DFT results

Within r2SCAN+rVV10, RbNpBr6 [C2/m] is found to have a shortest Np–Br distance of 2.67 angstrom and a shortest Rb–Br distance of 3.72 angstrom.

The (11-20) surface of Ba3SrIrO6 [R-3c] (ending in 2 Ba over 2 O, from the bulk band edges) was studied in r²SCAN, where its IP equals 2.04 eV.